DFT results

PBE0-D3(BJ) gives gaseous Pd(PF3)2 a R(Pd-P), central atom-ligand of 2.209 Å, an intrinsic atomic orbital partial charge on the central palladium of -0.17 e and a central-atom Pd charge from Bader charge analysis of -0.12 e.